DFT results

1. MgF2(110), top Mg atom (originally bonded to 5 F) carrying 2 I (the surface has 2 F fewer), 1.58 nm² cell: r2SCAN+rVV10 (remark: a state may be metastable) Bader charge on Mg 1.77 e, Q_Bader(ligands, total) -1.55 e, distance the Mg atom is displaced outwards 0.12 Å, length of the shortest bond between Mg and a surface atom 1.92 Å, number of bonds anchoring the magnesium atom to the surface that remain 4
2. Al4 As1 Sb3 in P-43m, magnesium replacing aluminum (MgAl), ordered alloy: r2SCAN+rVV10 Bader charge on Mg for defect charge state q = 0 1.55 e, Bader charge on Mg for defect charge state q = -1 1.56 e
3. Ge4 S3 Se1 in P-1, magnesium at an interstitial site (Mg_i), ordered alloy: r2SCAN+rVV10 Bader charge on Mg for defect charge state q = +2 1.67 e